crystal & system & functional & remark & C_Q(¹⁷O) [MHz] \\
\hline
amorphous In-Ga mixed oxide with a molar In-to-Ga ratio of 1:2 & O atom (bonded to 3 Ga at 1.86 to 1.92 Å), undefected host, quenched structure no. 6 & r2SCAN with semicore states & such values missed their lab check; a learned potential made the glass & 6.32 \\
amorphous Ga-Zn mixed oxide with a molar Ga-to-Zn ratio of 2:1 & O atom (bonded to 2 Ga and 2 Zn; 3.68 Å from the defect) at an O vacancy holding two H (charge 0; as two H on metals; the missing O was bonded to 2 Ga and 2 Zn; nearest metals Ga at 2.2 Å, Ga at 2.4 Å, Zn at 2.5 Å, Zn at 2.6 Å and Ga at 3.6 Å) & LAK on r2SCAN geometries & such values missed their lab check; a learned potential made the glass & -2.19 \\